Computed values

Within PBEsol ΔSCF on r2SCAN+rVV10 geometries, an N atom (bonded to 2 H and N, and to Ir of the surface) of intact adsorbed N2H4 on 0.25 ML O(fcc)/Ir(111)-(2×2) (coverage 0.98 per nm²) (remark: not checked against measurements) is found to have a core-level N 1s binding-energy shift (relative to N bonded to 2 H and N in gaseous N2H4, after adding the adsorbate-free surface's work function) of 0.37 eV.
Within r²SCAN, interstitial O solute at an asymmetric Σ23 40.5° grain boundary in bcc Mo with (5 -14 3)/(-5 -13 6) boundary planes (site ranked 82 of 86 from the most stable by a learned potential, 0.66 solute atoms per nm²) is found to have a shortest O-Mo distance of 1.97 Å, a Bader charge of the O solute of -1.28 e and a Voronoi volume of the O solute of 9.8 Å³.
anatase-type TiO2 doped with 1 Ti-site Gd and 1 O-site F per 8 formula units (lowest arrangement found, stress-free, space group Cm, the ideal anatase cell's axes a ≤ b) was studied in PBEsol on r2SCAN+rVV10 geometries (remark: not checked against measurements), where its mean Born effective charge of Ti along a equals 6.02 e, its mean Born effective charge of Ti along b equals 6.44 e, its mean Born effective charge of Ti along c equals 5.53 e, its mean Born effective charge of Gd along a equals 3.54 e, its mean Born effective charge of Gd along b equals 4.28 e and its mean Born effective charge of Gd along c equals 4.37 e.
Cl⁻ formation from gaseous RhCl2Br by electron-induced ion-pair dissociation, leaving RhClBr⁺ was studied in r2SCAN-D4//ωB97X-D3(BJ) (remark: not checked against measurements; a ground state's spin is unsure), where its thermochemical threshold energy at 0 K equals 8.42 eV.
Within ωB97M-V//ωB97X-D3(BJ), the reactant-side complex (gas-phase ligand exchange, AlCl3 + Zn(C2H5)2 → Al(C2H5)Cl2 + Zn(C2H5)Cl) (singlet) (remark: not checked against measurements) is found to have an enthalpy at 298 K relative to the separated reactants of -44.5 kJ/mol.
the reaction RuCp(CO)2* → RuCp(CO)* + CO* on Ru(0001) was studied in harmonic transition-state theory on RPBE//rev-vdW-DF2, where its log10 of the forward rate constant in s⁻¹ (200 °C) equals 11.4, its log10 of the forward rate constant in s⁻¹ (300 °C) equals 11.7, its log10 of the forward rate constant in s⁻¹ (400 °C) equals 11.9 and its log10 of the backward rate constant in s⁻¹ (300 °C, per site at unit coverages) equals 7.2.
Within r2SCAN+rVV10, the reaction H2 → H* + H* on bare TiC(100) (1.21 nm² cell) is found to have a Bader charge of the reacting Ti atom at the transition state of 1.79 e and a Bader charge of the reacting C atom at the transition state of -1.64 e.
Within ωB97M-V without VV10//ωB97X-D3(BJ), gaseous AlH3(SMe2) (name: (dimethyl sulfide)trihydridoaluminium) (remark: not checked against measurements) is found to have a mean static electronic polarizability of 12.1 Å³.